{"formula": "MgGeN2", "sg": "P3m1", "case": "neutral Ge-on-Mg antisite (Ge_Mg), 36-atom simulation cell", "xc": "PBEsol", "average outward displacement of the defect's nearest neighbors [Å]": -0.136, "largest displacement of a host atom [Å]": 0.170}
{"formula": "Al2SeS", "sg": "P-6m2", "case": "neutral Al-on-S antisite, 72-atom cell", "xc": "PBE+D3(BJ)", "average outward displacement of the defect's nearest neighbors [Å]": 0.390, "largest displacement of a host atom [Å]": 0.490}
{"formula": "erlichmanite (OsS2)", "case": "neutral Os-on-S antisite (Os_S), 24-atom simulation cell", "xc": "PBE", "average outward displacement of the defect's nearest neighbors [Å]": 0.028, "largest displacement of a host atom [Å]": 0.118}
{"formula": "Ta2TiC3", "sg": "P-3m1", "case": "neutral Ta vacancy, 24-atom cell", "xc": "PBE", "average outward displacement of the defect's nearest neighbors [Å]": 0.047, "largest displacement of a host atom [Å]": 0.073}
{"formula": "TaW2MoSi8 (tantalum tungsten molybdenum silicide)", "sg": "P2/m", "case": "neutral missing Si atom (v_Si) (next to 1 Mo, 5 Si, 2 Ta and 2 W), 24-atom simulation cell", "xc": "r2SCAN", "average outward displacement of the defect's nearest neighbors [Å]": 0.015, "largest displacement of a host atom [Å]": 0.087}
{"formula": "ordered MgSn0.5Si0.5N2", "sg": "I-4", "case": "neutral Si-on-Mg antisite (Si_Mg) (site 2 of 2), 40-atom simulation cell", "xc": "PBEsol", "average outward displacement of the defect's nearest neighbors [Å]": -0.288, "largest displacement of a host atom [Å]": 0.290}
{"formula": "MgZn5O6 (magnesium zinc oxide)", "sg": "R3", "case": "neutral missing Zn atom (v_Zn) (site 3 of 3), 24-atom simulation cell", "xc": "PBEsol", "average outward displacement of the defect's nearest neighbors [Å]": 0.287, "largest displacement of a host atom [Å]": 0.498}
{"formula": "MnGa2Se4 (manganese gallium selenide)", "sg": "I-42m", "case": "neutral Ga-on-Mn antisite (Ga_Mn), 28-atom simulation cell", "xc": "PBE", "average outward displacement of the defect's nearest neighbors [Å]": -0.045, "largest displacement of a host atom [Å]": 0.058}
{"formula": "InAl2N2P", "sg": "P3m1", "case": "neutral N vacancy (next to 3 Al and 1 In), 24-atom cell", "xc": "r2SCAN", "average outward displacement of the defect's nearest neighbors [Å]": 0.070, "largest displacement of a host atom [Å]": 0.362}
{"formula": "WMoSSe3", "sg": "Cm", "case": "neutral W-on-Mo antisite (next to 3 S and 3 Se), 24-atom cell", "xc": "PBE+D3(BJ)", "average outward displacement of the defect's nearest neighbors [Å]": 0.001, "largest displacement of a host atom [Å]": 0.006}
{"formula": "ordered Sn0.3Ge0.3Si0.4", "sg": "Cm", "case": "neutral missing Sn atom (v_Sn) (next to 4 Ge), 30-atom simulation cell", "xc": "PBEsol", "average outward displacement of the defect's nearest neighbors [Å]": -0.652, "largest displacement of a host atom [Å]": 0.812}
{"formula": "ordered Zr0.5Ti0.5N", "sg": "P-6m2", "case": "neutral missing Zr atom (v_Zr), 36-atom simulation cell", "xc": "PBEsol", "average outward displacement of the defect's nearest neighbors [Å]": 0.068, "largest displacement of a host atom [Å]": 0.069}
{"formula": "HfMoN2", "sg": "P-6m2", "case": "neutral N vacancy, 36-atom cell", "xc": "PBEsol", "average outward displacement of the defect's nearest neighbors [Å]": -0.003, "largest displacement of a host atom [Å]": 0.138}
{"formula": "MoTaS3Se", "sg": "P3m1", "case": "neutral missing Ta atom (v_Ta), 24-atom simulation cell", "xc": "r²SCAN+D3(BJ)", "average outward displacement of the defect's nearest neighbors [Å]": 0.051, "largest displacement of a host atom [Å]": 0.513}
{"formula": "ordered MgGa0.5Al1.5O4", "sg": "C2/m", "case": "neutral missing O atom (v_O) (next to 2 Al, 1 Ga and 1 Mg), 28-atom simulation cell", "xc": "PBE", "average outward displacement of the defect's nearest neighbors [Å]": -0.036, "largest displacement of a host atom [Å]": 0.618}
{"formula": "spinel MoNa2O4", "case": "neutral missing Mo atom (v_Mo), 28-atom simulation cell", "xc": "r2SCAN", "average outward displacement of the defect's nearest neighbors [Å]": -0.475, "largest displacement of a host atom [Å]": 0.475}
{"formula": "CaIn intermetallic", "sg": "I4/mmm", "case": "neutral In-on-Ca antisite (In_Ca) (12-fold site), 32-atom simulation cell", "xc": "PBEsol", "average outward displacement of the defect's nearest neighbors [Å]": -0.058, "largest displacement of a host atom [Å]": 0.096}
{"formula": "PtSeTe", "sg": "P3m1", "case": "neutral missing Se atom (v_Se), 27-atom simulation cell", "xc": "PBEsol", "average outward displacement of the defect's nearest neighbors [Å]": 0.105, "largest displacement of a host atom [Å]": 0.220}
{"formula": "CoNiSi4", "sg": "R-3m", "case": "neutral Si-on-Ni antisite, 24-atom cell", "xc": "r2SCAN", "average outward displacement of the defect's nearest neighbors [Å]": 0.093, "largest displacement of a host atom [Å]": 0.096}
{"formula": "ordered NaTa0.5Nb0.5O3", "sg": "R3", "case": "neutral missing Na atom (v_Na) (site 2 of 2), 40-atom simulation cell", "xc": "PBE", "average outward displacement of the defect's nearest neighbors [Å]": 0.089, "largest displacement of a host atom [Å]": 0.117}
{"formula": "Li2AgIn2 intermetallic", "sg": "R3m", "case": "neutral missing Li atom (v_Li) (8-fold site), 35-atom simulation cell", "xc": "r2SCAN", "average outward displacement of the defect's nearest neighbors [Å]": -0.230, "largest displacement of a host atom [Å]": 0.335}
{"formula": "ordered Zr0.25Ti0.75O2", "sg": "P2", "case": "neutral missing Ti atom (v_Ti) (site 1 of 3), 24-atom simulation cell", "xc": "r2SCAN", "average outward displacement of the defect's nearest neighbors [Å]": 0.150, "largest displacement of a host atom [Å]": 0.556}
{"formula": "CsLaS2 (cesium lanthanum sulfide)", "sg": "R-3m", "case": "neutral missing La atom (v_La), +2% biaxial strain in the (0001) plane of the ordered structure, 28-atom supercell", "xc": "PBEsol", "average outward displacement of the defect's nearest neighbors [Å]": 0.402, "largest displacement of a host atom [Å]": 0.412}
{"formula": "Pt2Al3 intermetallic", "sg": "P-3m1", "case": "neutral missing Al atom (v_Al) (6-fold site), 45-atom simulation cell", "xc": "r2SCAN", "average outward displacement of the defect's nearest neighbors [Å]": 0.001, "largest displacement of a host atom [Å]": 0.064}